A15 PtV₃ (Pm-3n) (+1.5% uniaxial strain along [110]) was studied in MEAM (force field) (remark: without LO-TO splitting), where its highest Γ-point phonon frequency equals 268 cm-1.